First-principles data

| Formula | Symmetry | Case | Theory | Remark | Result |
|---|---|---|---|---|---|
| LaNiB3O7 | Cmme | (110) facet, terminated by half a plane of BO, with O beneath | r2SCAN+U | - | occupied surface-state energy relative to the VBM 0.60 eV; isotropic surface stress f (tensile positive) 0.5 N/m |
| Sr5V3O12F | P63/m | (10-11) surface, ending in half a plane of O over Sr, O, half a plane of O and SrVO | r²SCAN | - | occupied surface-state energy relative to the VBM 0.37 eV; isotropic surface stress f (tensile positive) 0.1 N/m |
| alpha-CaSiO3 | C2/c | (112) facet, terminated by O (out of SiO4), with Ca (out of CaSi), O, half a plane of Ca2Si2O4, O, O, Si (out of CaSi), CaO2, SiO3 (out of SiO4) and Ca2SiO2 beneath | r²SCAN | - | occupied surface-state energy relative to the VBM 1.26 eV; isotropic surface stress f (tensile positive) 0.3 N/m |
| SrAs2O4 | C2 | (60-1) facet, terminated by As (out of SrAsO), with O, AsO, O, SrAsO, O, AsO, O, SrO (out of SrAsO) and SrAsO beneath | r2SCAN+rVV10 | - | occupied surface-state energy relative to the VBM 0.19 eV; isotropic surface stress f (tensile positive) 0.1 N/m |
| ScZrMoO6 | P4_2nm | (100) facet, O-terminated, with 2 O beneath | r2SCAN+U | - | occupied surface-state energy relative to the VBM 0.65 eV; isotropic surface stress f (tensile positive) 0.9 N/m |
| rutile SnO2 | P42/mnm | (101) surface, ending in O over Sn | r²SCAN | - | occupied surface-state energy relative to the VBM 0.26 eV; empty surface state depth below EC 0.17 eV; isotropic surface stress f (tensile positive) 2.9 N/m |
| Ni3Fe4(PO4)6 | P-1 | (010) facet, terminated by half a plane of O, with half a plane of O and FeO beneath | r2SCAN+U | - | occupied surface-state energy relative to the VBM 0.18 eV; isotropic surface stress f (tensile positive) 2.5 N/m |
| Sr2Mg(BO3)2 | C2/m | (001) facet, Sr-terminated, with 2 O beneath | r²SCAN | - | occupied surface-state energy relative to the VBM 0.19 eV; isotropic surface stress f (tensile positive) 0.1 N/m |
| α-Ca(BH4)2 | Fddd | (001) surface, ending in 2 H over BH2 | r²SCAN | - | occupied surface-state energy relative to the VBM 0.26 eV; isotropic surface stress f (tensile positive) 0.8 N/m |
| BaSrTa2O7 | Immm | (011) facet, terminated by half a plane of Sr, with 2 O beneath | r²SCAN | - | occupied surface-state energy relative to the VBM 0.75 eV; empty surface state depth below EC 0.13 eV; isotropic surface stress f (tensile positive) 0.3 N/m |
| CaZnF4 | I41/a | (112) surface, ending in F over 2 F | r²SCAN | - | occupied surface-state energy relative to the VBM 0.73 eV; isotropic surface stress f (tensile positive) 1.0 N/m |
| CaAs2O6 | P-31m | (10-11) surface, ending in O over O and As | r²SCAN | - | occupied surface-state energy relative to the VBM 0.83 eV; isotropic surface stress f (tensile positive) 1.2 N/m |
| Ni2Ge(BO3)2 | R-3 | (01-15) facet, O-terminated, with NiBO2 beneath | r2SCAN+U+rVV10 | - | occupied surface-state energy relative to the VBM 0.28 eV; empty surface state depth below EC 0.81 eV; isotropic surface stress f (tensile positive) -0.3 N/m |
| MgCN2 | P6_3/mmc | (10-10) facet, CN2-terminated, with 2 Mg beneath | r²SCAN | - | occupied surface-state energy relative to the VBM 0.47 eV; isotropic surface stress f (tensile positive) 0.6 N/m |
| C7H6NNaO3S2 | P2_12_12_1 | (012) facet, H-terminated, with H, H and NaHOS beneath | r2SCAN+rVV10 | - | occupied surface-state energy relative to the VBM 0.26 eV; empty surface state depth below EC 0.17 eV; isotropic surface stress f (tensile positive) 0.0 N/m |
| Ca2ZnAsN | P21/m | (001) surface, ending in Ca over As | r²SCAN | - | occupied surface-state energy relative to the VBM 0.13 eV; empty surface state depth below EC 0.19 eV; isotropic surface stress f (tensile positive) 0.1 N/m |
| LiNdTi2O6 | Pmc21 | (010) surface, ending in 2 O over O and Li | r²SCAN | 4f levels left out | occupied surface-state energy relative to the VBM 0.23 eV; isotropic surface stress f (tensile positive) 1.1 N/m |
| La3NiAlS7 | P6_3 | (10-10) facet, terminated by half a plane of Ni, with S beneath | r²SCAN | - | occupied surface-state energy relative to the VBM 0.16 eV; empty surface state depth below EC 0.55 eV; isotropic surface stress f (tensile positive) -0.1 N/m |
| Rb3YF6 | Fm-3m | (110) facet, terminated by 2 F, with Rb3YF2 beneath | r²SCAN | - | occupied surface-state energy relative to the VBM 0.35 eV; isotropic surface stress f (tensile positive) 0.3 N/m |
| SrZrSi2O7 | P2_1/c | (100) facet, O-terminated, with O and Si beneath | r²SCAN | - | occupied surface-state energy relative to the VBM 1.03 eV; isotropic surface stress f (tensile positive) 1.3 N/m |
| Ba2ZnTeO6 | Fm-3m | (111) surface, ending in half a plane of Zn over BaO3 | r²SCAN | - | occupied surface-state energy relative to the VBM 0.24 eV; isotropic surface stress f (tensile positive) -0.7 N/m |
| La3CoInS7 | P63 | (10-10) surface, ending in S over S and La | r²SCAN | - | occupied surface-state energy relative to the VBM 0.17 eV; isotropic surface stress f (tensile positive) 1.4 N/m |
| YGaO3 | C2/c | (001) surface, ending in O over O and O | r²SCAN | - | occupied surface-state energy relative to the VBM 0.26 eV; empty surface state depth below EC 0.19 eV; isotropic surface stress f (tensile positive) 2.6 N/m |
| MnOF2 | P2_1/c | (100) facet, terminated by half a plane of O, with half a plane of O and F beneath | r²SCAN | - | occupied surface-state energy relative to the VBM 0.29 eV; isotropic surface stress f (tensile positive) 0.2 N/m |